First-principles data

With B2GP-PLYP-D3(BJ)//ωB97X-D3(BJ), we obtain for the gas-phase dissociative electron attachment e⁻ + YH(OiPr)2 → Y(OiPr)2⁻ + H (remark: not checked against measurements) a thermodynamic threshold energy at 0 K of 2.03 eV.
With PBE0-D3(BJ)//ωB97X-D3(BJ), we obtain for the gas-phase dissociative electron attachment e⁻ + TaO(OH)(OtBu)2 → TaO(OtBu)2 + OH⁻ (remark: not checked against measurements) a thermodynamic threshold energy at 0 K of 3.80 eV.
With PBE0-D3(BJ)//ωB97X-D3(BJ), we obtain for the gas-phase dissociative ionization e⁻ + GeH3(SMe) → GeH3 + SMe⁺ (rearranged) + 2 e⁻ (remark: not checked against measurements) a thermodynamic threshold energy at 0 K of 11.10 eV.
Calculations on the gas-phase dissociative ionization e⁻ + VHEt3 → VEt3 + H⁺ + 2 e⁻ with B2GP-PLYP-D3(BJ)//ωB97X-D3(BJ) (remark: not checked against measurements) yield a thermodynamic threshold energy at 0 K of 15.84 eV.